{"formula": "P on the Ni site at the Σ3 (111)[1-10] symmetric tilt grain boundary of CsCl-type NiAl", "case": "1.76 solute atoms per nm²", "xc": "RPBE", "remark": "not checked against measurements", "segregation energy from the same sort of site in bulk NiAl (negative if bound) (most stable site) [eV]": -1.26}